Calculated properties

- In(OH)2(H2O)-SbH2 + H2O2 reaction in water (In–Sb bond oxidation, cluster model of InSb), microsolvated by 3 additional H2O, c(etchant) = 1 mol/L, oxidation in multiple steps: r2SCAN-D4/SMD//B3LYP-D4 (remark: this method missed its lab check; includes the metal's uptake of water; the metal may hold too few waters) relative Gibbs energy of TS2 at 25 °C (forming Sb–O, breaking In–Sb and O–O, transferring H, separated reactants = 0) 37.6 kJ mol⁻¹
- the aqueous cleavage of the Si-O bond of SiF2-O in the ring SiF2O(SiH2O)3 (a cluster model of SiO2) by H3PO4, 3 further explicit waters, etchant at 1 mol/L, associative path: r2SCAN-D4/SMD//B3LYP-D4 (remark: this method missed its lab check; a structure keeps a stray imaginary mode) G_rel of the 2nd TS (H transfer, 25 °C, reference: reactants at infinite separation) 47.4 kJ mol⁻¹
- cleavage by aqueous NH3 of the Ti–N bond in a Ti(OH)3-NHTi(OH)3 cluster modeling the oxidized surface of titanium nitride, 3 additional explicit waters, etchant concentration 1 mol/L, via initial coordination of the entering group to the metal: ωB97M-V/C-PCM//B3LYP-D4 (remark: this method missed its lab check; no saddle was found, so a constrained structure stands in for it; includes the metal's uptake of water; the metal may hold too few waters; forms with a further bridge, which can be much lower, were left out) Gibbs free energy change ΔG on going from the separated reactants to the second TS (Ti–N scission) at 25 °C -33.5 kJ mol⁻¹
- H3O⁺-mediated Si–Ge bond hydrolysis in SiH2(OH)–GeH3 (SiGe cluster model) in aqueous solution, 3 additional explicit water molecules, 1 M etchant, direct pathway without adduct formation: r2SCAN-D4/SMD//B3LYP-D4 (remark: this method missed its lab check; in ωB97M-V/SMD it lies below a neighboring minimum, so is no barrier from that side; probably too high, as the hydronium must stay beside the bond) Gibbs free energy of TS2 (2 H transfers) relative to the separated reactants at 25 °C 89.7 kJ mol⁻¹
- aqueous cleavage of the Si-O bond of Si(OH)3-OCH3 (a cluster model of deposited SiO2) by water (helped by H3PO4), 3 extra explicit H2O, [etchant] = 1 M, associative pathway: ωB97M-V/SMD//B3LYP-D4 (remark: this method missed its lab check; in ωB97M-V/SMD it lies below a neighboring minimum, so is no barrier from that side) G_rel of transition state 2 (H transfer and Si–O bond rupture, 25 °C, zero at the isolated reactants) 61.2 kJ mol⁻¹
- Ge(SiH3)(OH)F-SiH3 + H2O2 reaction in water (Ge–Si bond oxidation, cluster model of SiGe), microsolvated by 3 additional H2O, c(etchant) = 1 mol/L, oxidation in multiple steps: r2SCAN-D4/SMD//B3LYP-D4 (remark: this method missed its lab check; in ωB97M-V/SMD it lies below a neighboring minimum, so is no barrier from that side) G(TS2) − ΣG(isolated reactants) for Ge–Si bond breaking with 2 H transfers at 25 °C 48.2 kJ mol⁻¹
- the aqueous cleavage of the Si-Si bond of Si(OH)3-Si(SiH3)(GeH3)2 (a cluster model of SiGe) by OH⁻, 3 further explicit waters, etchant at 1 mol/L, associative path: LC-ωPBE-D3(BJ)/SMD//B3LYP-D4 (remark: this method missed its lab check; in ωB97M-V/SMD it lies below a neighboring minimum, so is no barrier from that side) G(TS2) − G(separated reactants) for the Si–Si bond-breaking step at 25 °C 22.0 kJ mol⁻¹
- Si–Si bond-breaking reaction in H2O solution between the NH2O⁻ anion and a corner SiH-Si unit of the H-saturated Si10 cage representing a silicon (111) facet, 3 extra explicit H2O, [etchant] = 1 M, associative pathway: LC-ωPBE-D3(BJ)/SMD//B3LYP-D4 (remark: this method missed its lab check; no saddle was found, so a constrained structure stands in for it) G(TS2) − G(separated reactants) for the Si–Si bond-breaking step at 25 °C 68.6 kJ mol⁻¹
- aqueous cleavage of the Si-O bond of Si(OH)2-O in the ring Si(OH)2O(SiH2O)4 (a cluster model of SiO2) by HF with H3PO4, associative mechanism, 3 additional explicit waters, preformed etchant complex at 1 mol/L: LC-ωPBE-D3(BJ)/SMD//B3LYP-D4 (remark: this method missed its lab check; in ωB97M-V/SMD it lies below a neighboring minimum, so is no barrier from that side) G_rel of the 2nd TS (H transfer, 25 °C, reference: reactants at infinite separation) 21.8 kJ mol⁻¹
- aqueous cleavage of the Si-O bond of Si-OH at a corner of the cube Si8O12, whose other corners bear H (a cluster model of SiO2) by H3PO4, 3 extra explicit H2O, [etchant] = 1 M, associative pathway: LC-ωPBE-D3(BJ)/SMD//B3LYP-D4 (remark: this method missed its lab check; a structure keeps a stray imaginary mode; the vibrations don't confirm a saddle) Gibbs free energy of TS2 (3 H transfers) relative to the separated reactants at 25 °C 72.6 kJ mol⁻¹
- Si–N bond-breaking step in the wet etching of SiCN (modeled by the Si(CH3)2(NH2)-NHSiH3 cluster) by aqueous HF with H3PO4, associative mechanism, 3 additional explicit waters, preformed etchant complex at 1 mol/L: ωB97M-V/C-PCM//B3LYP-D4 (remark: this method missed its lab check; in ωB97M-V/SMD it lies below a neighboring minimum, so is no barrier from that side) G_rel of the 2nd TS (H transfer, 25 °C, reference: reactants at infinite separation) -13.5 kJ mol⁻¹
- aqueous-phase scission of the tantalum–oxygen bond in TaO(OH)2-OTaO(OH)2 (a molecular model for Ta2O5) by H2O2 (whose oxygen–oxygen bond stays intact), 3 additional explicit waters, etchant concentration 1 mol/L, via initial coordination of the entering group to the metal: r2SCAN-D4/SMD//B3LYP-D4 (remark: this method missed its lab check; in ωB97M-V/SMD it lies below a neighboring minimum, so is no barrier from that side; includes the metal's uptake of water; the metal may hold too few waters; forms with a further bridge, which can be much lower, were left out) G_rel of the 2nd TS (H transfer, 25 °C, reference: reactants at infinite separation) -99.3 kJ mol⁻¹
- aqueous cleavage of the Sn-O bond of Sn(CH3)(OH)2-OSn(OH)2CH3 (a cluster model of a tin-oxo resist) by oxalic acid, 3 additional explicit waters, etchant concentration 1 mol/L, via initial coordination of the entering group to the metal: LC-ωPBE-D3(BJ)/SMD//B3LYP-D4 (remark: this method missed its lab check; the vibrations don't confirm a saddle; includes the metal's uptake of water; the metal may hold too few waters; forms with a further bridge, which can be much lower, were left out) Gibbs free energy change ΔG on going from the separated reactants to the second TS (Sn–O bond formation) at 25 °C -37.2 kJ mol⁻¹
- F⁻-mediated splitting of Si(OSiH3)F2-OSiH3 (SiO2 model cluster) at its Si–O bond under aqueous conditions, without additional explicit water molecules, etchant 1 mol L⁻¹, associative route: r2SCAN-D4/SMD//B3LYP-D4 (remark: this method missed its lab check; no saddle was found, so a constrained structure stands in for it; in ωB97M-V/SMD it lies below a neighboring minimum, so is no barrier from that side; with so few waters the separated reactants lie too high, so the etchant seems too reactive) Gibbs free energy change ΔG on going from the separated reactants to the second TS (Si–O scission) at 25 °C 16.3 kJ mol⁻¹
- the aqueous cleavage of the Ge-Ge bond of GeH(GeH3)(OH)-GeH3 (a cluster model of germanium) by water (helped by H3PO4), 3 further explicit waters, etchant at 1 mol/L, direct path with no adduct: ωB97M-V/SMD//B3LYP-D4 (remark: this method missed its lab check; in ωB97M-V/SMD it lies below a neighboring minimum, so is no barrier from that side) G_rel of the 2nd TS (H transfer, 25 °C, reference: reactants at infinite separation) 142.2 kJ mol⁻¹
- solution-phase oxidation by HO2⁻ of the In–P linkage in In(OH)2(H2O)–PH2 (a cluster mimicking InP, with water as solvent), microsolvated by 3 additional H2O, c(etchant) = 1 mol/L, oxidation in multiple steps: PBE0-D3(BJ)/SMD//B3LYP-D4 (remark: this method missed its lab check; in ωB97M-V/SMD it lies below a neighboring minimum, so is no barrier from that side; includes the metal's uptake of water; the metal may hold too few waters) Gibbs free energy change ΔG on going from the separated reactants to the second TS (In–O bond formation) at 25 °C -342.0 kJ mol⁻¹